Y$_{4}$Cu$_{3}$Ga (R$\bar{3}$m) | r2SCAN meta-GGA | small-sphere absorption in water over the 400–700 nm range: 19 μm²/μm³ | small-sphere absorption in water over the 700–1350 nm range: 8.9 μm²/μm³
PdIrSe$_{4}$ (P2/m) | r2SCAN+rVV10 | small-sphere absorption in water over the 400–700 nm range: 17 μm²/μm³ | small-sphere absorption in water over the 700–1350 nm range: 4.5 μm²/μm³
Y$_{4}$BSe$_{2}$S (I$\bar{4}$m2) | r2SCAN meta-GGA | small-sphere absorption in water over the 400–700 nm range: 20 μm²/μm³ | small-sphere absorption in water over the 700–1350 nm range: 11 μm²/μm³
TmCoSi$_{2}$ (Cmcm) | r2SCAN meta-GGA | small-sphere absorption in water over the 400–700 nm range: 17 μm²/μm³ | small-sphere absorption in water over the 700–1350 nm range: 7.7 μm²/μm³
Ba$_{2}$PdPt$_{3}$Ge$_{4}$ (P$\bar{4}$m2) | r2SCAN meta-GGA | small-sphere absorption in water over the 400–700 nm range: 29 μm²/μm³ | small-sphere absorption in water over the 700–1350 nm range: 5.2 μm²/μm³
La2Ru2Ge2C (C2/m) | r2SCAN meta-GGA | small-sphere absorption in water over the 400–700 nm range: 13 μm²/μm³ | small-sphere absorption in water over the 700–1350 nm range: 6.2 μm²/μm³
ordered LaPd$_{2}$Sb$_{1.5}$As$_{0.5}$ (P$\bar{4}$m2) | r2SCAN meta-GGA | small-sphere absorption in water over the 400–700 nm range: 18 μm²/μm³ | small-sphere absorption in water over the 700–1350 nm range: 8.1 μm²/μm³
SrPdAu$_{2}$ (R$\bar{3}$m) | r2SCAN meta-GGA | small-sphere absorption in water over the 400–700 nm range: 23 μm²/μm³ | small-sphere absorption in water over the 700–1350 nm range: 6.2 μm²/μm³
CaPd$_{2}$AsP (I4/mmm) | r2SCAN meta-GGA | small-sphere absorption in water over the 400–700 nm range: 27 μm²/μm³ | small-sphere absorption in water over the 700–1350 nm range: 6.0 μm²/μm³
Y$_{5}$HfSb$_{6}$ (C2/m) | r2SCAN+rVV10 | small-sphere absorption in water over the 400–700 nm range: 13 μm²/μm³ | small-sphere absorption in water over the 700–1350 nm range: 5.1 μm²/μm³
ScPt$_{2}$Ga (Cmcm) | r2SCAN meta-GGA | small-sphere absorption in water over the 400–700 nm range: 16 μm²/μm³ | small-sphere absorption in water over the 700–1350 nm range: 5.5 μm²/μm³
Mg$_{3}$Ag$_{2}$Au (P$\bar{3}$m1) | r2SCAN meta-GGA | small-sphere absorption in water over the 400–700 nm range: 10 μm²/μm³ | small-sphere absorption in water over the 700–1350 nm range: 2.8 μm²/μm³
LaZn (Pnma) | r2SCAN meta-GGA | small-sphere absorption in water over the 400–700 nm range: 20 μm²/μm³ | small-sphere absorption in water over the 700–1350 nm range: 4.3 μm²/μm³
CaIn$_{3}$Sn$_{2}$ (Cmmm) | r2SCAN meta-GGA | small-sphere absorption in water over the 400–700 nm range: 6.9 μm²/μm³ | small-sphere absorption in water over the 700–1350 nm range: 1.5 μm²/μm³
YTi2Pt2 (I4/mmm) | r2SCAN meta-GGA | small-sphere absorption in water over the 400–700 nm range: 18 μm²/μm³ | small-sphere absorption in water over the 700–1350 nm range: 6.8 μm²/μm³
Pd3Pt3Al2 (Pmmm) | r2SCAN meta-GGA | small-sphere absorption in water over the 400–700 nm range: 12 μm²/μm³ | small-sphere absorption in water over the 700–1350 nm range: 4.8 μm²/μm³
LaMgTl (P-62m) | r2SCAN meta-GGA | small-sphere absorption in water over the 400–700 nm range: 17 μm²/μm³ | small-sphere absorption in water over the 700–1350 nm range: 3.3 μm²/μm³
TiCoNiGe (I-4m2) | r2SCAN meta-GGA | small-sphere absorption in water over the 400–700 nm range: 8.8 μm²/μm³ | small-sphere absorption in water over the 700–1350 nm range: 3.5 μm²/μm³
Nd3Ga (Pm-3m) | r2SCAN meta-GGA | small-sphere absorption in water over the 400–700 nm range: 16 μm²/μm³ | small-sphere absorption in water over the 700–1350 nm range: 4.0 μm²/μm³
Mg$_{8}$Pt$_{2}$Au (Immm) | r2SCAN meta-GGA | small-sphere absorption in water over the 400–700 nm range: 22 μm²/μm³ | small-sphere absorption in water over the 700–1350 nm range: 2.9 μm²/μm³
SrIr2Al9 (P6/mmm) | r2SCAN meta-GGA | small-sphere absorption in water over the 400–700 nm range: 8.6 μm²/μm³ | small-sphere absorption in water over the 700–1350 nm range: 3.5 μm²/μm³
dimolybdenum nitride (Mo$_{2}$N) (R$\bar{3}$m) | r2SCAN meta-GGA | small-sphere absorption in water over the 400–700 nm range: 8.3 μm²/μm³ | small-sphere absorption in water over the 700–1350 nm range: 3.1 μm²/μm³
Nb2Fe3Ni (P63/mmc) | r2SCAN meta-GGA | small-sphere absorption in water over the 400–700 nm range: 11 μm²/μm³ | small-sphere absorption in water over the 700–1350 nm range: 3.2 μm²/μm³
ScTa$_{2}$Pt$_{9}$ (P4/mmm) | r2SCAN meta-GGA | small-sphere absorption in water over the 400–700 nm range: 6.5 μm²/μm³ | small-sphere absorption in water over the 700–1350 nm range: 2.4 μm²/μm³